| Crystal | Case | Functional | Remark | Bond length Cl-Si [Å] | Height above the adsorbate-free surface's top heavy atom [Å] |
|---|---|---|---|---|---|
| bare TiN (100) substrate | Cl atom (in Cl3Si; bonded to Si) of reacted SiCl4 (split into Cl3Si (on Ti) and Cl (on Ti)), surface coverage 0.86 nm⁻² | r²SCAN+rVV10 | other products may be lower | 2.06 | 4.4 |